First-principles data

We ran DFT-HSE06 on the (100) facet of Nb5 Ta4 [#139] (slab thickness = 9.8 Å) and found that its work function is 3.47 eV.
When Al2 In1 Po4 Tl1 [#97] is calculated with rMS-RPBEl, the computed band gap is 0.00 eV.
We ran DFT (LDA) on Al2 Cu3 Te6 [#146] (remark: doubtful: it includes the strain energy of another functional's geometry) and found that its energy of formation is -0.05 eV/atom.
We ran MACE-MPA-0 (machine-learned potential) on CsKUBr6 [F-43m] and found that its volume is 40.6 Å³/atom.
When the (11-20) surface of RbSnInCl6 [P312] (3.5 Å film) is calculated with DFT-HSE06, the ionization energy is 7.48 eV.
When Ag3 Cu2 [#123] is calculated with DFT-PBEsol, the density of states within about 0.2 eV of the Fermi level is 0.293 states/eV per atom.
When a $\mathrm{Zn_{Mg}}^{×}$ center (site 1 of 2) in Cd1 Mg2 O8 Zn5 [#156] (48-atom supercell, referenced to the pure elements) is calculated with DFT-PBEsol, the defect formation energy is 2.34 eV.
When the (001) facet of Pd4 Te1 [#114] (slab thickness = 11.5 Å) is calculated with DFT-r2SCAN, the density of states within about 0.2 eV of the Fermi level is 0.612 states/eV per atom.
We ran PET-MAD-S 1.6 (machine-learned potential) on Li3Lu3SeS5 [Cm] and found that its energy of formation is -2.09 eV/atom.
We ran HSE12s on the (001) facet of Ag5 Pd4 [#139] (slab thickness = 6.0 Å) (remark: doubtful: it includes the strain energy of another functional's geometry) and found that its surface energy is 1.09 J/m2.
We ran DFT-r2SCAN on Cd substituting for Sn in CaSnO3 [R-3] (1 in 6) and found that its lattice constant a is 5.546 Å, its lattice constant c is 15.34 Å, its mean distance from the doped site to its 6 nearest neighbours is 2.209 Å and its change in volume per atom is 1.123 %.
We ran DFT-PBEsol on Hf1 Mg4 Ni8 Zr3 [#139] and found that its volume is 14.7 Å³/atom.
We ran MACE-MPA-0 (machine-learned potential) on Ba1 O6 Sb1 Ta1 [#149] and found that its energy of formation is -2.61 eV/atom.
We ran DFT-r2SCAN on the (100) facet of Mg1 Sn2 Y1 [#139] (slab thickness = 9.0 Å) and found that its work function is 3.41 eV.
We ran HSE12s on a neutral Sb-on-Ta antisite in Zr5TaSb2 [C2/c] (32-atom cell) and found that its density of states within about 0.4 eV of the Fermi level is 0.632 states/eV per atom.
When the (001) surface of CsAlSe2 [C2/c] (5.5 Å film) is calculated with rSCAN, the electron affinity is 2.07 eV.